formula & case & functional & remark & result \\
\hline
dissociation step *MoO(OH) → *MoO + *OH on the (321) facet of Mo & - & optB88-vdW//rev-vdW-DF2 & this method puts whole depositions too far uphill & reaction energy (each species adsorbed separately) -0.48 eV \\
the reaction Ru(CH2CHCHCH2)* + O* → Ru(CH2CHCHCH)* + OH* on Ru(10-11) & - & r2SCAN+rVV10//rev-vdW-DF2 & this method puts whole depositions too far uphill & reaction energy (each species adsorbed separately) 0.11 eV \\
amorphous SiO$_2$ surface bearing 4.1 OH groups per nm² & reaction [C2H5O]* + MoO2Cl2 → Cl* + [C2H5O]MoO2Cl at a full inhibitor layer of ethanol (bound by EtOH + OH* → C2H5O* + H2O; 3.4 per nm²), 1.45 nm² cell & optB88-vdW//r2SCAN+rVV10 & not checked against measurements; one patch of a glass that a learned potential made; the slab has a lower form & reaction energy (from the separated reactants to the adsorbed products) 0.02 eV; reaction energy (from the separated reactants to the separated products) 0.49 eV \\
clean W(110) & reaction Hf(NEtMe)4 → C12H31HfN4* + H* (by C-H scission; Hf(NEtMe)4 = tetrakis(ethylmethylamido)hafnium) at a full inhibitor layer of butanethiol (bound by BuSH → C4H9* + S* + ½ H2; 2.7 per nm²), 1.48 nm² cell & rev-vdW-DF2//r2SCAN+rVV10 & not checked against measurements; a product has no bond to the surface, and might desorb; the inhibitors move aside, over an unknown barrier & reaction energy (from the separated reactants to the adsorbed products) -0.18 eV \\